1. Hg2F (space group P-3m1), constrained to the Ag2F lattice: PBE electronic DOS in a window of about ±0.2 eV centered on the Fermi energy 0.311 states/eV per atom, average Fermi velocity 6.970 10⁵ m/s